Mg2Ti8N11 (P-1) | DFT (r2SCAN) | ωp,mid/ωp,max (principal values): 0.91 | flat-surface absorptance averaged over the solar spectrum: 60 % | visible light transmittance of a film 10 nm thick: 48 % | plasmonic FOM (−Re ε/Im ε) at 633 nm: 0.00 | reflectance R at λ = 633 nm: 29 % | polarised reflectance contrast ΔR at 633 nm: 3 points
MgZnTi₂O₆ (magnesium zinc titanium oxide) (R3, no. 146) | hybrid DFT (HSE06) | static εr: 21.6
KCu₂VTe₄ (potassium copper vanadium telluride) (Ama2, no. 40), temperature: 600, bands: hse06, carriers: holes, doping: 19 | perturbation theory (r2SCAN) | high-frequency dielectric constant used as input to AMSET: 9.3
ZrTi₃C₄ (zirconium titanium carbide) (R-3m, no. 166), spin-orbit: if heavy | phonons alone in r2SCAN, at 300 K | electron-phonon resistivity ρe-ph at room temperature: 14.34 uOhm cm | electron λ_mfp (300 K, r2SCAN, any SOC correction applied): 19.7 nm
YAlTe₂Cl₂ (P2/c, no. 13) | DFT (r2SCAN) | density ρ: 3.63 g/cm^3 | formation energy ΔEcp relative to the most competing phases: 16 meV atom⁻¹ | cohesive energy per atom: 4.10 eV/atom
BaScSb (barium scandium antimonide) (P4/nmm, no. 129) | r2SCAN+rVV10, from the Fermi surface | ⟨ωp⟩: 1.75 eV
LaCuOS (P4/nmm, no. 129) | DFT (r2SCAN) | G: 43 GPa | Young's modulus of elasticity: 112 GPa
intermetallic BaAg₄Al₄ (I422, no. 97) | DFT (r2SCAN) | density ρ: 5.76 g/cm^3 | formation energy ΔEcp relative to the most competing phases: 13 meV atom⁻¹ | cohesive energy per atom: 3.30 eV/atom | DOS at EF: 0.13 per eV per atom
NaHgAsS₄ (I-4, no. 82) | r2SCAN+rVV10 | V/N: 23.4 Å3/atom
intermetallic MgPtSn (P6₃mc, no. 186) | DFT (r2SCAN) | G: 12 GPa | Young's modulus of elasticity: 33 GPa
ZnSnF₄ (zinc tin fluoride) (Pnna, no. 52) | DFT (r2SCAN) | density ρ: 5.21 g/cm^3 | formation energy ΔEcp relative to the most competing phases: 27 meV atom⁻¹ | cohesive energy per atom: 3.85 eV/atom
CuAlGeSiN₄ (Pc, no. 7) | r2SCAN+rVV10 | calculated Eg (direct): 1.93 eV